Crystal; Symmetry; System; Theory; Remark; Result
Pt2SSe3; Cm; ε_biax = -0.8% in the (100) plane; PBE+D3(BJ); -; "energy relative to the unstrained cell 1.631 meV/atom; mean in-plane stress, positive in tension -1.615 GPa"
thortveitite-type Mn2V2O7; -; +3% axial strain in the [100] direction; r2SCAN; doubtful; energy relative to the unstrained cell 2.196 meV/atom
orthorhombic InS; Pnnm; +4.5% shear strain between [100] and [001]; LDA; -; "energy relative to the unstrained cell 1.877 meV/atom; shear stress 0.654 GPa"
PbCdGeS4; I-4; +2.4% biaxial strain in the (001) plane; PBEsol; -; "energy relative to the unstrained cell 2.977 meV/atom; mean in-plane stress, positive in tension 0.785 GPa"
lanthanum lutetium aluminum oxide La2LuAlO6; C2/m; -3.6% axial strain in the [010] direction; PBEsol; -; "energy relative to the unstrained cell 11.96 meV/atom; uniaxial stress, positive in tension -8.353 GPa"
cesium rubidium tin iodide CsRbSnI6; F-43m; +2.25% axial strain in the [111] direction; PET-OMAD-S+D3(BJ) (machine-learned potential); -; "energy relative to the unstrained cell 1.773 meV/atom; uniaxial stress, positive in tension 0.641 GPa"
α-SnSe; Pnma; -2.4% biaxial strain in the (100) plane; rev-vdW-DF2; -; "energy relative to the unstrained cell 9.175 meV/atom; mean in-plane stress, positive in tension -2.338 GPa"
Zn2SSe; P3m1; ε_biax = -1.5% in the (0001) plane; Stillinger-Weber (force field); -; "energy relative to the unstrained cell 4.354 meV/atom; mean in-plane stress, positive in tension -2.241 GPa"
potassium lanthanum titanium oxide KLaTi2O6; P4/mmm; +2.4% [100]/[001] shear strain; MACE-MPA-0 (machine-learned potential); -; "energy relative to the unstrained cell 2.070 meV/atom; shear stress 2.272 GPa"
rubidium platinum fluoride Rb2PtF6; P-3m1; +2.25% [11-20]/[1-100] shear strain; r2SCAN; -; "energy relative to the unstrained cell 0.451 meV/atom; shear stress 0.392 GPa"
Al4PAs2Sb; Pmm2; +0.8% axial strain in the [100] direction; GFN1-xTB (tight binding); -; "energy relative to the unstrained cell 0.355 meV/atom; uniaxial stress, positive in tension 0.631 GPa"
copper indium tungsten oxide CuInW2O8; P2; +1% axial strain in the [001] direction; PBE; -; "energy relative to the unstrained cell 0.618 meV/atom; uniaxial stress, positive in tension 1.629 GPa"
Al4PAs3; R3m; +3% biaxial strain in the (0001) plane, other dimensions held; PET-MAD-S 1.6 (machine-learned potential); -; "energy relative to the unstrained cell 21.30 meV/atom; mean in-plane stress, positive in tension 4.748 GPa"
tantalum molybdenum sulfide TaMoS4; -; atomically thin sheet, +3% in-plane biaxial strain; MACE-MPA-0 (machine-learned potential); -; "energy relative to the unstrained cell 23.23 meV/atom; mean in-plane stress, positive in tension 3.720 N/m"
cadmium zinc selenide CdZn4Se5; I-4m2; ε_biax = +2.4% in the (001) plane; Stillinger-Weber (force field); -; "energy relative to the unstrained cell 8.779 meV/atom; mean in-plane stress, positive in tension 2.447 GPa"
InGaNAs; Pmm2; (100) biaxial strain, ε_∥ = -3%, ε_⊥ = 0; PBEsol; doubtful; energy relative to the unstrained cell 24.59 meV/atom